crystal, case, theory, remark, "H dissociation energy to interstitial H 5.5 Å into a-InGa3Zn2O8, EF at the VBM of a-InGa3Zn2O8 [eV]", "binding energy (positive if bound) relative to interstitial H 5.5 Å into the amorphous InGa3Zn2O8, Fermi level at mid-gap of amorphous InGa3Zn2O8 [eV]", "H dissociation energy to interstitial H 5.5 Å into a-InGa3Zn2O8, EF at the CBM of a-InGa3Zn2O8 [eV]"
defect complex of Ge_Ga and H near the interface of amorphous Al2O3 on amorphous InGa3Zn2O8, 2.1 Å into the a-InGa3Zn2O8 from interface 1, r²SCAN, one site in one model; includes a wider rearrangement of the stack; not checked against measurements, -0.29, -0.29, -0.29